DFT results

Formula & Symmetry & Functional & Remark & Theoretical smallest direct band-gap energy E$_g$,dir [eV] \\
\hline
PrMoN3 & I41 & hybrid DFT (HSE06) & 4f levels left out & 1.62 \\